According to LAK on r2SCAN geometries, an In atom (bonded to 5 O; to 6 O without the defect; 3.99 Å from the defect) at an O vacancy holding two H (charge +2; as one H on metal and a hydroxyl; the missing O was bonded to 3 In; nearest metals In at 1.9 Å, In at 2.3 Å, In at 2.7 Å, Zn at 3.3 Å and Zn at 3.4 Å) in amorphous ternary oxide containing indium and zinc in a mole ratio of 1 to 1 (remark: such values missed their lab check, which had only other elements; a learned potential made the glass; includes a lasting rearrangement of the glass) has a quadrupole coupling C_Q of ¹¹⁵In of 329 MHz.
According to HSE06 hybrid DFT, Cu on Al's site in rhombohedral LaAlO3 (R-3c) (net spin 2 μB at charge 0 and 1 μB at charge -1) (remark: such values missed their lab check) has an emission width at 0 K (electron capture at charge 0) of 0.55 eV and an emission width at 0 K (hole capture at charge -1) of 0.51 eV.
At the HSE06+D3(BJ)//r2SCAN+rVV10 level, an isolated Ni atom on a single MoSe2 layer (remark: the same calculation in r2SCAN+rVV10 missed its lab check on metal adatoms) shows an adsorption energy from the free atom (negative if bound) of -2.117 eV.
At the harmonic transition-state theory on optB88-vdW//rev-vdW-DF2 level, HCN* → CH* + N* on Si-terminated tetragonal WSi2(112) with 12.1 N/nm² preadsorbed (1.24 nm² cell) (remark: the same calculation in rev-vdW-DF2 missed its lab check on clean surfaces' barriers; the surface itself rearranges; the layer rearranges into a higher form than its reference, and a lower one may exist; the layer has a lower arrangement that the search missed; the barrier may be too high, as the path starts above the reactants' lowest state; the saddle has no imaginary mode on a rigid slab; counts from the reactant's rearranged layer; the top may be too high, as its layer is in a higher form than the reactant's; may include a further rebuilding of the surface; a lower path, on which other bonds change too, may exist; the barrier may be too low, as DFT didn't follow the whole path) shows a log10 of the backward rate constant in s⁻¹ (300 °C, per site at unit coverages) of -7.9.
At the r2SCAN meta-GGA level, an O atom (bonded to 1 In and 2 Ga; to 2 In and 2 Ga without the defect; 1.75 Å from the defect) at interstitial H (charge -1; as a hydroxyl; nearest metals Ga at 2.3 Å, Ga at 2.5 Å, Ga at 2.5 Å, Ga at 2.6 Å and In at 3.0 Å) in amorphous ternary oxide containing indium and gallium in a mole ratio of 1 to 2 (remark: such values missed their lab check; a learned potential made the glass; metals trap two of the electrons, and in HSE06 such forms are almost never as stable as charge +1; includes a lasting rearrangement of the glass) shows a quadrupole coupling C_Q of ¹⁷O of 4.00 MHz and a field-gradient asymmetry η of 0.70.
At the r2SCAN meta-GGA level, an H atom (neighbours Zn at 1.63 Å (which has 4 O); nearest O at 2.31 and 2.48 Å; H at 1.30 Å) at two interstitial H from a split H2 (charge 0; as one H on metal and a hydroxyl; the metals nearest to either H are Zn at 1.6 Å, Zn at 2.3 Å, Zn at 2.4 Å, Zn at 2.4 Å and Zn at 2.6 Å) in amorphous ternary oxide containing indium and zinc in a mole ratio of 1 to 3 (remark: such values missed their lab check, which had only other elements; a learned potential made the glass) shows a quadrupole coupling C_Q of ²H of 0.053 MHz and a field-gradient asymmetry η of 0.55.
According to ωB97X-D3(BJ), the encounter complex for gas-phase conversion of MoO2(C2H5)Cl and Zn(C2H5)2 into MoO2(C2H5)2 and Zn(C2H5)Cl by ligand exchange (singlet) has a Zn-Cl distance (bond that the reaction forms) of 3.24 Å and a Zn-Cl Mayer bond order (bond that the reaction forms) of 0.02.
At the rev-vdW-DF2 level, the band of the symmetric Rh-C stretch of CH3 bonded to two Rh (one mode per cell) at the reacting site after the step AlMe3 → AlMe2* + Me* on bare Rh(111) (1.0 nm² cell) (remark: the product may have lower forms) shows a mean length of the stretching bonds of 2.150 Å.
At the HSE06 hybrid DFT level, oxygen interstitial close to the amorphous ZrO2/amorphous Al2O3 interface (0.2 Å into the amorphous Al2O3 from interface 2, bonded to 1 Al + 1 O + 2 Zr at charge 0, bonded to 1 Al + 2 Zr at charge -2) (remark: one site in one model; not converged with the cell's size; this method missed its lab check; includes rebonding) shows a mass-weighted displacement ΔQ between the charge states (0/-2) of 10.8 amu^½ Å.
According to G0W0@ωB97X-D3(BJ)//ωB97X-D3(BJ), gaseous MoCl6 (name: molybdenum hexachloride) (remark: not checked against measurements) has a binding energy of occupied level 1 (counted from the highest, with levels of like energy grouped) of 11.1 eV, a binding energy of occupied level 2 (counted from the highest, with levels of like energy grouped) of 11.8 eV, a binding energy of occupied level 3 (counted from the highest, with levels of like energy grouped) of 13.4 eV, a binding energy of occupied level 4 (counted from the highest, with levels of like energy grouped) of 14.4 eV, a binding energy of occupied level 5 (counted from the highest, with levels of like energy grouped) of 14.8 eV and a binding energy of occupied level 6 (counted from the highest, with levels of like energy grouped) of 15.2 eV.
At the HSE06 on r2SCAN+rVV10 geometries level, a freestanding HfO2 membrane with (010) faces and 6 cation layers, derived from the polar oIII polymorph (Pca2_1) (polar axis c, with 1 H2O taken up on each face per 26 Å² cell) (remark: the same calculation in r2SCAN+rVV10 missed its lab check; the bare film is only metastable) shows an energy change from the bare film (per H2O taken up, negative if favorable) of -1.831 eV.
At the LAK on r2SCAN geometries level, an O atom (bonded to 1 In and 2 Zn; 3.62 Å from the defect) at an O vacancy holding two H (charge +2; as one H on metal and a hydroxyl; the missing O was bonded to 1 In and 2 Zn; nearest metals Zn at 1.9 Å, Zn at 2.0 Å, In at 2.2 Å, Zn at 2.7 Å and Zn at 3.1 Å) in amorphous InGaZnO_x (In/Ga/Zn molar ratio 5/1/6) (remark: such values missed their lab check; a learned potential made the glass) shows a quadrupole coupling C_Q of ¹⁷O of 3.90 MHz.